First-principles data

r²SCAN predicts that IrTaTi2 [P42/mmc] has a states at Fermi level with spin-orbit coupling of 0.69 per eV per atom and a cohesive energy with spin-orbit coupling of 6.41 eV/atom. r²SCAN predicts that Ni6PtRu [P4/mmm] has a states at Fermi level with spin-orbit coupling of 1.06 per eV per atom and a cohesive energy with spin-orbit coupling of 4.82 eV/atom. r²SCAN predicts that Ir2RhZn5 [I4/mmm] has a states at Fermi level with spin-orbit coupling of 0.30 per eV per atom and a cohesive energy with spin-orbit coupling of 3.48 eV/atom. r²SCAN gives PdPt7 [Fm-3m] a states at Fermi level with spin-orbit coupling of 1.73 per eV per atom. r²SCAN predicts that Ni2Pt [P-1] has a states at Fermi level with spin-orbit coupling of 1.18 per eV per atom and a cohesive energy with spin-orbit coupling of 4.83 eV/atom. r²SCAN gives AlPt4Si3Zr2 [P-4m2] a states at Fermi level with spin-orbit coupling of 0.24 per eV per atom and a cohesive energy with spin-orbit coupling of 5.95 eV/atom. r²SCAN gives La12Pd5Sn [Immm] a states at Fermi level with spin-orbit coupling of 0.94 per eV per atom. r²SCAN+rVV10 predicts that As3La8SeTe4 [R-3m] has a states at Fermi level with spin-orbit coupling of 0.41 per eV per atom. r²SCAN predicts that CSi2SrW2 [P4/mmm] has a states at Fermi level with spin-orbit coupling of 0.43 per eV per atom. r²SCAN+U+rVV10 gives Br4I2MnTl2 [C2/m] a states at Fermi level with spin-orbit coupling of 0.05 per eV per atom. r²SCAN+rVV10 gives La8Sb5Si [I-4] a states at Fermi level with spin-orbit coupling of 1.08 per eV per atom. r²SCAN predicts that Fe2NbPt8 [C2/m] has a states at Fermi level with spin-orbit coupling of 0.67 per eV per atom and a cohesive energy with spin-orbit coupling of 5.56 eV/atom. r²SCAN predicts that Pt4ZnSi3 [Pm] has a states at Fermi level with spin-orbit coupling of 0.21 per eV per atom and a cohesive energy with spin-orbit coupling of 5.18 eV/atom. r²SCAN predicts that Sc6Pt5Ga [P2/m] has a states at Fermi level with spin-orbit coupling of 0.52 per eV per atom. r²SCAN gives Hf6MnSe2 [P-62m] a states at Fermi level with spin-orbit coupling of 0.53 per eV per atom. r²SCAN predicts that AgHoSn [P63mc] has a states at Fermi level with spin-orbit coupling of 0.12 per eV per atom. r²SCAN gives AlSb2O6 [P321] a states at Fermi level with spin-orbit coupling of 0.17 per eV per atom. r²SCAN predicts that Zr2Ir4Zn3 [C2/m] has a states at Fermi level with spin-orbit coupling of 0.40 per eV per atom and a cohesive energy with spin-orbit coupling of 5.17 eV/atom. r²SCAN gives Hf4Ni3P8 [P-4m2] a states at Fermi level with spin-orbit coupling of 0.28 per eV per atom and a cohesive energy with spin-orbit coupling of 5.28 eV/atom. r²SCAN gives P3W2 [C2/m] a states at Fermi level with spin-orbit coupling of 0.32 per eV per atom and a cohesive energy with spin-orbit coupling of 5.45 eV/atom. r²SCAN predicts that Si2TeY5 [I4/mcm] has a states at Fermi level with spin-orbit coupling of 0.63 per eV per atom. r²SCAN predicts that Au3Pd4Zn2 [C2/m] has a states at Fermi level with spin-orbit coupling of 0.28 per eV per atom. r²SCAN+rVV10 predicts that Sn3Te [P4/mmm] has a states at Fermi level with spin-orbit coupling of 0.39 per eV per atom. r²SCAN+rVV10 gives CaLa5Te8 [I-4] a states at Fermi level with spin-orbit coupling of 0.56 per eV per atom.